{"compound": "tetragonal Sc4HfPt5", "space_group": "P4/mmm", "method": "r2SCAN", "shear modulus G [GPa]": 42.8, "elastic modulus [GPa]": 117, "Poisson coefficient": 0.37, "mass per unit volume [g/cm³]": 12.4, "K [GPa]": 146, "universal anisotropy index A^U": 0.29}
{"compound": "monoclinic SrPt2S4", "space_group": "P21/m", "method": "r2SCAN", "shear modulus G [GPa]": 20.2, "elastic modulus [GPa]": 54.1, "Poisson coefficient": 0.34, "mass per unit volume [g/cm³]": 6.67, "K [GPa]": 55.4, "universal anisotropy index A^U": 1.5}
{"compound": "monoclinic Mn2Pd3Au6", "space_group": "C2/m", "method": "r2SCAN", "shear modulus G [GPa]": 41.0, "elastic modulus [GPa]": 113, "Poisson coefficient": 0.38, "mass per unit volume [g/cm³]": 14.9, "K [GPa]": 153, "universal anisotropy index A^U": 0.78}
{"compound": "orthorhombic Cs4Ni3F10", "space_group": "Cmce", "method": "r2SCAN+U", "shear modulus G [GPa]": 17.6, "elastic modulus [GPa]": 46.1, "Poisson coefficient": 0.31, "mass per unit volume [g/cm³]": 4.89, "K [GPa]": 39.6, "universal anisotropy index A^U": 0.14}
{"compound": "Co2FeAl", "space_group": "P4/mmm", "method": "r2SCAN", "shear modulus G [GPa]": 120, "elastic modulus [GPa]": 300, "Poisson coefficient": 0.25, "mass per unit volume [g/cm³]": 7.30, "K [GPa]": 199, "universal anisotropy index A^U": 0.45}
{"compound": "tetragonal Y4CoB14", "space_group": "P4/mnc", "method": "r2SCAN", "shear modulus G [GPa]": 163, "elastic modulus [GPa]": 381, "Poisson coefficient": 0.17, "mass per unit volume [g/cm³]": 4.81, "K [GPa]": 190, "universal anisotropy index A^U": 0.07}
{"compound": "Mg4Pd5Zn", "space_group": "P4/mmm", "method": "r2SCAN", "shear modulus G [GPa]": 39.9, "elastic modulus [GPa]": 107, "Poisson coefficient": 0.34, "mass per unit volume [g/cm³]": 7.53, "K [GPa]": 113, "universal anisotropy index A^U": 2.7}
{"compound": "cubic CoGe2", "space_group": "Fm-3m", "method": "r2SCAN", "shear modulus G [GPa]": 41.0, "elastic modulus [GPa]": 112, "Poisson coefficient": 0.37, "mass per unit volume [g/cm³]": 7.72, "K [GPa]": 140, "universal anisotropy index A^U": 0.02, "experiment": "CoGe2 (face-centered orthorhombic): density 7.5 g/cm³"}
{"compound": "MgAl2TiO6", "space_group": "R3", "method": "r2SCAN", "shear modulus G [GPa]": 118, "elastic modulus [GPa]": 300, "Poisson coefficient": 0.27, "mass per unit volume [g/cm³]": 3.98, "K [GPa]": 216, "universal anisotropy index A^U": 0.24}
{"compound": "Gd3Pd2", "space_group": "P21/c", "method": "r2SCAN", "shear modulus G [GPa]": 18.4, "elastic modulus [GPa]": 51.0, "Poisson coefficient": 0.38, "mass per unit volume [g/cm³]": 9.27, "K [GPa]": 71.6, "universal anisotropy index A^U": 0.70}
{"compound": "orthorhombic Nb3W2B6", "space_group": "Cmmm", "method": "r2SCAN", "shear modulus G [GPa]": 210, "elastic modulus [GPa]": 514, "Poisson coefficient": 0.23, "mass per unit volume [g/cm³]": 10.3, "K [GPa]": 312, "universal anisotropy index A^U": 0.13}
{"compound": "monoclinic Ti2CoIn", "space_group": "C2/m", "method": "r2SCAN", "shear modulus G [GPa]": 50.2, "elastic modulus [GPa]": 131, "Poisson coefficient": 0.30, "mass per unit volume [g/cm³]": 6.69, "K [GPa]": 111, "universal anisotropy index A^U": 0.73}
{"compound": "monoclinic Er7Au2Te2", "space_group": "C2/m", "method": "r2SCAN", "shear modulus G [GPa]": 37.2, "elastic modulus [GPa]": 94.0, "Poisson coefficient": 0.27, "mass per unit volume [g/cm³]": 10.2, "K [GPa]": 66.6, "universal anisotropy index A^U": 0.11}
{"compound": "cubic MgHfRhGa", "space_group": "F-43m", "method": "r2SCAN", "shear modulus G [GPa]": 41.2, "elastic modulus [GPa]": 112, "Poisson coefficient": 0.36, "mass per unit volume [g/cm³]": 9.33, "K [GPa]": 130, "universal anisotropy index A^U": 2.0}
{"compound": "trigonal BaNbSbO6", "space_group": "P-31c", "method": "r2SCAN", "shear modulus G [GPa]": 38.1, "elastic modulus [GPa]": 100, "Poisson coefficient": 0.32, "mass per unit volume [g/cm³]": 5.23, "K [GPa]": 81.7, "universal anisotropy index A^U": 1.6}
{"compound": "tetragonal Ca5Au2Cd", "space_group": "I4/mcm", "method": "r2SCAN", "shear modulus G [GPa]": 16.1, "elastic modulus [GPa]": 41.9, "Poisson coefficient": 0.30, "mass per unit volume [g/cm³]": 5.00, "K [GPa]": 34.8, "universal anisotropy index A^U": 0.31}
{"compound": "Y6CO2N2", "space_group": "C2/m", "method": "r2SCAN", "shear modulus G [GPa]": 92.3, "elastic modulus [GPa]": 223, "Poisson coefficient": 0.21, "mass per unit volume [g/cm³]": 5.61, "K [GPa]": 128, "universal anisotropy index A^U": 0.02}
{"compound": "tetragonal Nb5Cr4Fe", "space_group": "P4/mmm", "method": "r2SCAN", "shear modulus G [GPa]": 61.2, "elastic modulus [GPa]": 165, "Poisson coefficient": 0.35, "mass per unit volume [g/cm³]": 8.16, "K [GPa]": 182, "universal anisotropy index A^U": 1.2}
{"compound": "cubic ZrTi3N", "space_group": "Pm-3m", "method": "r2SCAN", "shear modulus G [GPa]": 69.3, "elastic modulus [GPa]": 181, "Poisson coefficient": 0.30, "mass per unit volume [g/cm³]": 5.43, "K [GPa]": 154, "universal anisotropy index A^U": 0.44}
{"compound": "orthorhombic AgTeO2(NO3)", "space_group": "Pbcn", "method": "r2SCAN", "shear modulus G [GPa]": 14.9, "elastic modulus [GPa]": 40.9, "Poisson coefficient": 0.37, "mass per unit volume [g/cm³]": 5.22, "K [GPa]": 47.9, "universal anisotropy index A^U": 3.7}
{"compound": "triclinic SrLa3Ti4O12", "space_group": "P1", "method": "r2SCAN+U", "shear modulus G [GPa]": 78.9, "elastic modulus [GPa]": 205, "Poisson coefficient": 0.30, "mass per unit volume [g/cm³]": 5.92, "K [GPa]": 166, "universal anisotropy index A^U": 0.16}
{"compound": "cubic Y2IrAg", "space_group": "Fm-3m", "method": "r2SCAN", "shear modulus G [GPa]": 34.2, "elastic modulus [GPa]": 92.6, "Poisson coefficient": 0.35, "mass per unit volume [g/cm³]": 9.23, "K [GPa]": 105, "universal anisotropy index A^U": 0.00}
{"compound": "cubic Mo3Cr3C", "space_group": "Fd-3m", "method": "r2SCAN", "shear modulus G [GPa]": 123, "elastic modulus [GPa]": 310, "Poisson coefficient": 0.26, "mass per unit volume [g/cm³]": 8.57, "K [GPa]": 217, "universal anisotropy index A^U": 0.04}
{"compound": "monoclinic Gd2MgIrO6", "space_group": "P21/c", "method": "r2SCAN", "shear modulus G [GPa]": 71.8, "elastic modulus [GPa]": 190, "Poisson coefficient": 0.32, "mass per unit volume [g/cm³]": 8.90, "K [GPa]": 179, "universal anisotropy index A^U": 0.52}
{"compound": "rhombohedral KPrO2", "space_group": "R-3m", "method": "r2SCAN", "shear modulus G [GPa]": 43.6, "elastic modulus [GPa]": 110, "Poisson coefficient": 0.26, "mass per unit volume [g/cm³]": 4.84, "K [GPa]": 72.0, "universal anisotropy index A^U": 0.77}
{"compound": "YTaSi", "space_group": "P4/nmm", "method": "r2SCAN", "shear modulus G [GPa]": 61.8, "elastic modulus [GPa]": 157, "Poisson coefficient": 0.27, "mass per unit volume [g/cm³]": 7.96, "K [GPa]": 112, "universal anisotropy index A^U": 2.1}
{"compound": "monoclinic Li2NbO3", "space_group": "C2/m", "method": "r2SCAN", "shear modulus G [GPa]": 71.2, "elastic modulus [GPa]": 177, "Poisson coefficient": 0.24, "mass per unit volume [g/cm³]": 4.49, "K [GPa]": 112, "universal anisotropy index A^U": 1.4}
{"compound": "Zr4RhSi", "space_group": "I422", "method": "r2SCAN", "shear modulus G [GPa]": 36.8, "elastic modulus [GPa]": 101, "Poisson coefficient": 0.37, "mass per unit volume [g/cm³]": 7.04, "K [GPa]": 132, "universal anisotropy index A^U": 0.53}
{"compound": "tetragonal CrFe2Ir", "space_group": "I4/mmm", "method": "r2SCAN", "shear modulus G [GPa]": 80.2, "elastic modulus [GPa]": 209, "Poisson coefficient": 0.30, "mass per unit volume [g/cm³]": 11.4, "K [GPa]": 175, "universal anisotropy index A^U": 1.5}
{"compound": "tetragonal BaCu2SnGe", "space_group": "P4/nmm", "method": "r2SCAN", "shear modulus G [GPa]": 37.9, "elastic modulus [GPa]": 95.7, "Poisson coefficient": 0.26, "mass per unit volume [g/cm³]": 7.02, "K [GPa]": 67.2, "universal anisotropy index A^U": 0.20}
{"compound": "trigonal Li2CeBr6", "space_group": "P-31m", "method": "r2SCAN+rVV10", "shear modulus G [GPa]": 8.5, "elastic modulus [GPa]": 21.7, "Poisson coefficient": 0.27, "mass per unit volume [g/cm³]": 4.14, "K [GPa]": 15.3, "universal anisotropy index A^U": 1.2}
{"compound": "tetragonal LaRhAs", "space_group": "I41md", "method": "r2SCAN", "shear modulus G [GPa]": 31.8, "elastic modulus [GPa]": 87.2, "Poisson coefficient": 0.37, "mass per unit volume [g/cm³]": 7.96, "K [GPa]": 112, "universal anisotropy index A^U": 0.10}